Computed values

* CrPt5P (space group P4/mmm, tetragonal), Cr-site Sb (Sb_Cr), on 1 of 4 sublattice sites: AM05 (remark: doubtful: it includes the strain energy of another functional's geometry) energy of substitution 0.1 eV